Computed values

With r2SCAN on HSE06 geometries, we obtain for zinc on the aluminum site paired with germanium on the aluminum site in α-Al2O3 (charge +1, spin 1/2, about C1 symmetry, nucleus: O with 3 Al at 1.87 to 1.94 Å and 1 Zn at 2.08 Å, 2.58 Å from the atom with the most spin) (remark: in a test radical the isotropic part was over 25% off the all-electron value) an isotropic hyperfine interaction with the oxygen-17 nucleus of -32.5 MHz and a ¹⁷O anisotropic hfi parameter (A∥ − a)/2 of -30.2 MHz.

Calculations on La on Hf's site next to W on Hf's site in monoclinic HfO2 in P21/c (charge 0, spin 1/2, about C1 symmetry, nucleus: O with 1 W at 2.08 Å and 3 Hf at 2.18 to 2.29 Å, 2.08 Å from the atom with the most spin) with DD-PBE0 on HSE06 geometries yield an isotropic hyperfine interaction with the oxygen-17 nucleus of 0.32 MHz, a ¹⁷O anisotropic hfi parameter (A∥ − a)/2 of -4.33 MHz, a ¹⁷O quadrupole coupling constant of -2.35 MHz and a spin density integrated over the atom's Voronoi cell of 0.032 electrons.